DFT results

According to r2SCAN+rVV10 shifted to the HSE06 gap, C28H20N4O10 (P-1) has a long-wavelength refractive index of 2.03, an optical permittivity ε_opt of 4.13, an index of refraction n for 589 nm light of 2.25, a Δn(λ → ∞) of 0.819, a birefringence at 589 nm of 1.362 and an energy at which direct absorption first reaches 1 per micrometre of 1.60 eV.
At the r2SCAN+rVV10 shifted to the HSE06 gap level, C14H10CuO4 (P21/c) shows a long-wavelength refractive index of 1.93, an optical permittivity ε_opt of 3.71, an index of refraction n for 589 nm light of 2.03, a Δn(λ → ∞) of 0.612, a birefringence at 589 nm of 0.728 and an Abbe number of 11.